DFT results

Formula; Symmetry; Theory; Result
SrSc₂O₂ (strontium scandium oxide); P4/nmm, No. 129; r2SCAN; "density 3.45 g/cm³; energy above competing phases 76 meV/atom; cohesive energy 5.60 eV/atom; states at Fermi level 0.41 per eV per atom"
ScIn3O6; R-3; r2SCAN; "density 6.46 g/cm³; energy above competing phases 31 meV/atom; cohesive energy 5.15 eV/atom"
MnRhGe; P63/mmc; r2SCAN; "density 8.86 g/cm³; energy above competing phases 69 meV/atom; cohesive energy 4.65 eV/atom; states at Fermi level 0.42 per eV per atom"
chromium niobate; I4₁md, No. 109; r2SCAN+U; "density 5.31 g/cm³; energy above competing phases 8 meV/atom"
Y₂MgSe₄ (yttrium magnesium selenide); C2/m, No. 12; r2SCAN+rVV10; "density 4.69 g/cm³; energy above competing phases 17 meV/atom; cohesive energy 5.01 eV/atom"
NiW2O7; C2/c; r2SCAN+U+rVV10; "density 8.00 g/cm³; energy above competing phases 27 meV/atom"
Ge₂SiS₆; Ccce, No. 68; r2SCAN+rVV10; "density 3.10 g/cm³; energy above competing phases 33 meV/atom; cohesive energy 3.97 eV/atom"
GaNbMoO₇ (gallium niobium molybdenum oxide); Pna2₁, No. 33; r2SCAN+rVV10; "density 5.45 g/cm³; energy above competing phases 64 meV/atom; cohesive energy 5.92 eV/atom"
CrNb₉O₇ (chromium niobium oxide); P4/mmm, No. 123; r2SCAN; "density 7.45 g/cm³; cohesive energy 6.55 eV/atom; states at Fermi level 0.284 per eV per atom"
ZrMoGa3; C2; PBEsol; "density 8.25 g/cm³; states at Fermi level 0.49 per eV per atom"
GeIrO₃; R3̄, No. 148; r2SCAN; "density 7.06 g/cm³; energy above competing phases 495 meV/atom; cohesive energy 4.79 eV/atom; states at Fermi level 0.29 per eV per atom"
Cu₂FeRh₃O₇ (copper iron rhodium oxide); R3m, No. 160; r2SCAN+U; "density 6.72 g/cm³; energy above competing phases 19 meV/atom"
BaFe₂TiO₆ (barium iron titanium oxide); C2, No. 5; r2SCAN+U; "density 5.48 g/cm³; energy above competing phases 38 meV/atom"
MgPdC (magnesium palladium carbide); P1, No. 1; r2SCAN; "density 5.87 g/cm³; energy above competing phases 56 meV/atom; cohesive energy 4.90 eV/atom; states at Fermi level 0.26 per eV per atom"
Sr₃LaWN₅ (strontium lanthanum tungsten nitride); P2/c, No. 13; r2SCAN; "density 6.03 g/cm³; energy above competing phases 43 meV/atom; cohesive energy 5.33 eV/atom"
Be₂SiON₂; Cmc2₁, No. 36; r2SCAN; "density 3.11 g/cm³; energy above competing phases 34 meV/atom; cohesive energy 6.01 eV/atom"